Computed values

DD-r2SCAN run on 4H-SiC, complex of B on the Si site and interstitial H, energetically preferred configuration in each charge state (remark: not checked against measurements) finished: relaxation volume ΔV_rel of the 0 charge state = -1.3 Å3, rate of change of formation energy with (001) in-plane biaxial tensile strain at charge 0 = 182 meV/%, strain coefficient of the formation energy for uniaxial stress along [100], tension positive, charge state q = 0 = 73 meV/%
HSE06 run on diamond cubic Si, interstitial Nb, energetically preferred configuration in each charge state finished: relaxation volume ΔV_rel of the +2 charge state, Fermi energy at the valence band edge = 12.2 Å3, defect relaxation volume in charge state +2 at EF = E_CBM = 6.5 Å3, slope of defect formation energy vs. (001) biaxial tensile strain, charge state +2, Fermi level at VBM = -93 meV/%, ∂E_form/∂ε for [110] uniaxial loading with free lateral relaxation, tensile strain positive, charge +2, Fermi energy at the VBM = -44 meV/%
r2SCAN run on HfO2 [Pca21], interstitial H, energetically preferred configuration in each charge state (remark: not checked against measurements) finished: relaxation volume ΔV_rel of the -1 charge state, Fermi energy at the valence band edge = 3.4 Å3, defect relaxation volume in charge state -1 at EF = E_CBM = 1.6 Å3, slope of defect formation energy vs. (001) biaxial tensile strain, charge state -1, Fermi level at VBM = -28 meV/%, ∂E_form/∂ε for [100] uniaxial loading with free lateral relaxation, tensile strain positive, charge -1, Fermi energy at the VBM = 35 meV/%
DD-r2SCAN run on wurtzite AlN [P63mc], Ge on Al's site, in its lowest form at each charge (remark: not checked against measurements) finished: relaxation volume ΔV_rel of the -1 charge state, Fermi energy at the valence band edge = 9.0 Å3, defect relaxation volume in charge state -1 at EF = E_CBM = 2.0 Å3, slope of defect formation energy vs. (001) biaxial tensile strain, charge state -1, Fermi level at VBM = -155 meV/%, ∂E_form/∂ε for [100] uniaxial loading with free lateral relaxation, tensile strain positive, charge -1, Fermi energy at the VBM = -55 meV/%
HSEsol run on corundum (Al2O3), Li on the Al site, energetically preferred configuration in each charge state (remark: not checked against measurements) finished: relaxation volume ΔV_rel of the 0 charge state = 3.5 Å3, rate of change of formation energy with (001) in-plane biaxial tensile strain at charge 0 = -149 meV/%, strain derivative of the defect formation energy for uniaxial stress along [100] (tensile strain positive), charge state 0, minimum over defect orientations = -85 meV/%, strain sensitivity of the defect formation energy under [100] uniaxial tensile stress, signed maximum over orientations (q = 0) = -14 meV/%